Computed values

| Crystal | Space group | System | Functional | Result |
|---|---|---|---|---|
| InGa2P2As | Imm2 | - | PET-OMat-S (machine-learned potential) | softest optical mode frequency at q = 0 (negative if unstable) 64.07 cm⁻¹ |
| ScInN2 | Cm | - | PET-OMat-S (machine-learned potential) | softest optical mode frequency at q = 0 (negative if unstable) 88.60 cm⁻¹ |
| NaLiY2S4 | Cm | - | SevenNet-l3i5 (machine-learned potential) | softest optical mode frequency at q = 0 (negative if unstable) 91.54 cm⁻¹ |
| Al2CuNi2 | I4/mmm | - | DFT-PBEsol | softest optical mode frequency at q = 0 (negative if unstable) 145.0 cm⁻¹ |
| anti-Ruddlesden-Popper Sr4Sb2O | I4/mmm | - | SevenNet-0 (machine-learned potential) | softest optical mode frequency at q = 0 (negative if unstable) 32.80 cm⁻¹ |
| Cu6Hg3As4S12 | R3 | +3% uniaxial strain along [0001] | MACE-MPA-0+D3(BJ) (machine-learned potential) | softest optical mode frequency at q = 0 (negative if unstable) 35.45 cm⁻¹ |
| Al2ScN3 | P3m1 | +1% biaxial strain in the (0001) plane | DFT-PBEsol | softest optical mode frequency at q = 0 (negative if unstable) 123.8 cm⁻¹; average electronic part of the relative permittivity 5.649 |
| AlN (aluminum nitride) | - | +0.8% uniaxial strain along [0001] | PBEsol+D3 | softest optical mode frequency at q = 0 (negative if unstable) 234.1 cm⁻¹ |